With rev-vdW-DF2//r2SCAN+rVV10, we obtain for the reaction O-H* + HfCp(NMe2)3 → O-Hf(C5H5)(NMe2)2* + HNMe2 (first ligand exchange) on m-HfO2(-111) surface with mixed hydroxylation, 2.3 bridging and 2.3 terminal OH per nm² (surface supercell of 1.31 nm²) (remark: r2SCAN+rVV10 missed its lab check on barriers; a barrierless path may exist; a higher saddle may lie on the way; a lower path may exist; includes a rearrangement after desorption) an overall reaction barrier, maximum energy rise from any state to a subsequent state, including product desorption of 0.03 eV.
With ωB97M-V//r2SCAN+rVV10, we obtain for the reaction O-SiMe3* + ZrCp(NMe2)3 → O-Zr(C5H5)(NMe2)2* + SiMe3(NMe2) (inhibitor's displacement; following O-H* + SiMe3(NMe2) → O-SiMe3* + HNMe2; the grafted Si is bonded to one O of the surface) on OH-terminated α-cristobalite SiO2(101), 4.9 single SiOH/nm² (surface supercell of 1.63 nm²) (remark: not checked against measurements; a lower path may exist; includes a rearrangement after desorption) an overall reaction barrier, maximum energy rise from any state to a subsequent state, including product desorption of 2.11 eV.